Computed values

At the r2SCAN+rVV10 level, K2TlPbBr6 (space group P21/c) shows a density of states at the Fermi level of 0.43 per eV per atom.

According to r²SCAN, CrPd12Cu6 (space group R-3) has a density of states at the Fermi level of 1.03 per eV per atom.

According to r²SCAN, U4Ru7As6 (space group Im-3m) has a density of states at the Fermi level of 0.45 per eV per atom.

At the r²SCAN level, BaZnSn (space group P63/mmc) shows a density of states at the Fermi level of 0.22 per eV per atom.

According to r²SCAN, Ba6Pd2Pt (space group Pnnm) has a density of states at the Fermi level of 0.42 per eV per atom.

At the r²SCAN level, CaMg4Au5 (space group P4/mmm) shows a density of states at the Fermi level of 0.33 per eV per atom.

According to r²SCAN, LaNi2GaSn (space group P4/nmm) has a density of states at the Fermi level of 0.83 per eV per atom.

At the r2SCAN+rVV10 level, Ba2ZnBi6 (space group C2/m) shows a density of states at the Fermi level of 0.47 per eV per atom.

At the r2SCAN+rVV10 level, Ca4LaTe5 (space group I4/mmm) shows a density of states at the Fermi level of 0.19 per eV per atom.

At the r²SCAN level, Ti2Ni9Zn (space group P4/mmm) shows a density of states at the Fermi level of 0.50 per eV per atom.

At the r²SCAN level, Mo6Cr7 (space group R-3m) shows a density of states at the Fermi level of 1.05 per eV per atom.

At the r²SCAN level, Rb8In11 (space group R-3c) shows a density of states at the Fermi level of 0.24 per eV per atom.